Calculated properties

According to LAK on r²SCAN geometries, an O atom (bonded to 1 In, 1 Ga and 1 Zn; 3.16 Å from the defect) at an O vacancy (charge 0; the missing O was bonded to 3 In and 1 Zn; nearest metals In at 1.4 Å, In at 2.0 Å, In at 2.7 Å, Zn at 2.7 Å and Ga at 3.1 Å) in InGaZnO₄ quenched into the amorphous state at 3 K ps⁻¹ (remark: such values missed their lab check; a learned potential made the glass; it may ionize in a larger cell) has a quadrupole coupling C_Q of ¹⁷O of 4.25 MHz.